BaLaVMoO6 [#216] by r2SCAN, for the best-conducting or the mean polarisation (remark: above a zero of ε1 at 1.97 eV that is too damped to count) → energy of the lowest plasmon for the best-conducting or the mean polarisation 13.54 eV
beta-PdCu by r2SCAN → ratio of the second-greatest to the greatest of the three principal plasma energies 1, share of sunlight that a flat surface absorbs 36 %, transmittance of daylight through a film 10 nm thick 25 %, plasmonic quality −ε1/ε2 at 633 nm 0.39, reflectance at 633 nm 62 %, contrast of the reflectance between polarisations at 633 nm 0 points
SrHg3Ti4O12 [#148] by DD-r2SCANH with spin-orbit coupling → excess of the least direct gap over the band gap by DD-r2SCANH 0.00 eV
La2Zr3O9 [P-1] by r2SCAN → static permittivity 26.9
Ti3Mn2Ni5Sb5 [#44] by r2SCAN → shear modulus 67 GPa, Young's modulus 171 GPa
BiRu3IrTe3Se4 [#146] by HSE06 → theoretical band gap 0.36 eV
ScGa3S6(11-20) [#144] by r2SCAN → surface energy 0.49 J/m²
MgAl2GeN4 [I-42m] by r2SCAN → theoretical band gap 3.95 eV
perovskite MnVO3 [#62] by r2SCAN+U, with HSE06's ε∞ → static permittivity 69.7
KAu11Ga20(001) [#123] by r2SCAN+rVV10 → surface energy 0.72 J/m²
GdNi2O5 [#55] by r2SCAN+U → energy of formation -1.81 eV per atom
PtSnTe [#29] by r2SCAN+rVV10 → net moment 0.00 μB per atom
LaAlN2 [#152] by HSE06 → theoretical band gap 3.63 eV
Rb2Er(SeO3)F3 [#160] by r2SCAN+rVV10 (remark: 4f moments left out) → net moment 0.00 μB per atom
Ge2SeS [P21/m] by r2SCAN+D4 → shear modulus 21 GPa, Young's modulus 49 GPa
CaCu3V4O12 [#148], gap: HSE06, wavelength: 365, period: 100, width: 30, height: 150 by r2SCAN+U, with independent particles → film's refractive index n at 365 nm 2.74, film's extinction coefficient k at 365 nm 1.13
MgV2N3 [#194], double counting: following, bands: r2scan, kelvin: 600, wavelength: 5000 by r2SCAN+DMFT at 600 K with no U on the anions → paramagnet's gap in DMFT's optics 0.0 eV, reflectance at 5000 nm by DMFT 91 %, absorption coefficient at 5000 nm by DMFT 28.6 per μm, weight of the conductivity under 0.5 eV by DMFT, as a share of the bands' 83 %, solar absorptance of a flat surface by DMFT 61 %, daylight transmittance of a metal's 10 nm film by DMFT 32 %
AgScSe2(10-17) [#160] by r2SCAN → surface energy 0.48 J/m²
In8AsP7 [#216] by r2SCAN+rVV10 → shear modulus 33 GPa, Young's modulus 86 GPa
CsCr3S3 [#69] by r2SCAN → contrast of the reflectance between polarisations at 555 nm 5 points
CuIn2S4 [#227] by r2SCAN → phonon-limited resistivity at 300 K along the best direction in r2SCAN 42.91 μΩ cm
MgTe [R-3m] by r2SCAN → density 4.79 g/cm³, energy above competing phases 61 meV/atom, cohesive energy 2.99 eV/atom [experiment: MgTe (hexagonal, P63mc): density = 3.86 g/cm³; MgTe (phase not stated): cohesive energy = 2.86 eV per atom (heats of formation)]
La2Cu2O5 [#84] by r2SCAN+U → density 6.57 g/cm³, energy above competing phases 24 meV/atom
K6MgCl8 [#225], temperature: 300 by HSE06 → lattice thermal conductivity in its best direction at 300 K by the Boltzmann equation in HSE06 0.96 W/(m K), mean lattice thermal conductivity with one isotope of each element at 300 K by the Boltzmann equation in HSE06 0.96 W/(m K), share of the heat-carrying phonons' scattering that is by four-phonon collisions at 300 K by the Boltzmann equation in HSE06 13.1 %, free path beyond which half of the heat is carried at 300 K by the Boltzmann equation in HSE06 7.8 nm, lattice thermal conductivity along a at 300 K by the Boltzmann equation in HSE06 0.96 W/(m K), lattice thermal conductivity along b at 300 K by the Boltzmann equation in HSE06 0.96 W/(m K)